compound & symmetry & case & theory & remark & result \\
\hline
tantalum mononitride & P-62m & beryllium diffusion by exchange with a vacancy, substitutional on the Ta site, paired with V_Ta & RPBE on r2SCAN geometries & not checked against measurements; activation energies built on it missed their lab check & migration barrier (along [001]) 4.31 eV; upper bound on the migration barrier (in all three dimensions) 4.31 eV; top of the highest hop in which the guest moves (above the lowest guest-vacancy pair) 2.64 eV \\
molybdenum monophosphide & P-6m2 & indium diffusion by exchange with a vacancy, substitutional on the P site, paired with V_P & PBEsol on r2SCAN geometries & not checked against measurements; activation energies built on it missed their lab check & migration barrier (within the (001) plane) 1.95 eV; upper bound on the migration barrier (in all three dimensions) 4.63 eV; top of the highest hop in which the guest moves (above the lowest guest-vacancy pair) 1.95 eV \\
vanadium mononitride & P-6m2 & aluminum diffusion by exchange with a vacancy, Al substituting for N together with an N vacancy as the initial state, whose lowest-energy solute-vacancy complex places Al on an V site & optB86b-vdW on r2SCAN geometries & not checked against measurements; a structure wasn't relaxed in its final electronic state; an upper bound; activation energies built on it missed their lab check & migration barrier (within the (001) plane) 2.92 eV; upper bound on the migration barrier (in all three dimensions) 3.14 eV; top of the highest hop in which the guest moves (above the lowest guest-vacancy pair) 1.90 eV \\